DFT results

Pd₅TaAs (P4/mmm) by DFT (r2SCAN) -> stiffness coefficient c11 218 GPa, stiffness coefficient c12 163 GPa, stiffness coefficient c13 150 GPa, stiffness coefficient c33 214 GPa, stiffness coefficient c44 59.9 GPa, stiffness coefficient c66 58.5 GPa
FeLi₆O₆ (R3̄) by r²SCAN+U -> ΔE_f -1.77 eV/atom
IrFeSrO₆ (P312) by hybrid DFT (HSE06) -> computed min. direct gap 1.84 eV
PuSc₂Rb₃S₆ (C2/m) by r²SCAN+rVV10 -> mean atoms-in-molecules (AIM) charge on Rb 0.79 e, mean atoms-in-molecules (AIM) charge on Sc 1.89 e, mean atoms-in-molecules (AIM) charge on Pu 1.83 e, mean atoms-in-molecules (AIM) charge on S -1.33 e
NiP₂TeO₈ (P2₁/m) by r²SCAN+U -> occupation n_3d per Ni atom 8.1, centre of gravity of the occupied Ni 3d states with respect to the top of the valence band -2.48 eV, occupation n_3p per P atom 1.1, centre of gravity of the occupied P 3p states with respect to the top of the valence band -5.27 eV, occupation n_5s per Te atom 1.6, centre of gravity of the occupied Te 5s states with respect to the top of the valence band -8.61 eV
LaAu3F12 (R-3c) by DFT (r2SCAN) -> m_e* (∥ ab) 12 mₑ, m_e* along c 5.9 mₑ
RhAgSe₂ (R3̄m) by DFT (r2SCAN) -> VB1–VB2 splitting 0.00 eV
TiAg₂Na₂S₄ (I4̄2m) by r²SCAN+rVV10 -> mean atoms-in-molecules (AIM) charge on Na 0.87 e, mean atoms-in-molecules (AIM) charge on Ag 0.35 e, mean atoms-in-molecules (AIM) charge on Ti 1.76 e, mean atoms-in-molecules (AIM) charge on S -1.05 e